According to r2SCAN, ZnHgMg₂Se₄ in R3m, #160 has a directional harmonic mean hole mass ⟨1/mh*⟩⁻¹ of 0.324 m₀.

According to HSE06, Al₅GaSbAs₅ in Pmm2, #25 (sheared by +1.5% between the [100] and [010] axes) has a calculated band-gap energy of 1.64 eV.

According to r2SCAN+rVV10, AlIn₂As₃ in I4/mmm, #139 has a volume per atom of 21.2 Å3/atom.

At the revTPSS level, SnAg₂Pd₃ in Cmmm, #65 shows a calculated band-gap energy of 0.00 eV.